PbF4 (lead tetrafluoride) (I4_1/amd), gap: HSE06, wavelength: 589, thickness: 500 / an independent-particle absorption spectrum (r2SCAN+rVV10, shifted to HSE06's gap) / computed optical absorption edge minus bandgap: 0.05 eV / polarization-dependent absorption edge shift: 0.36 eV / α(589 nm): 0.00 per μm / theoretical maximum solar cell efficiency for a film 500 nm thick: 0.9 % / constringence: 23.4
Cs3MgBr5 (I4/mcm), gap: HSE06, wavelength: 589, thickness: 500 / an independent-particle absorption spectrum (r2SCAN+rVV10, shifted to HSE06's gap) / computed optical absorption edge minus bandgap: 0.14 eV / polarization-dependent absorption edge shift: 0.04 eV / α(589 nm): 0.00 per μm / theoretical maximum solar cell efficiency for a film 500 nm thick: 0.0 % / index of refraction at 589 nm: 1.72 / birefringence at a wavelength of 589 nm: 0.003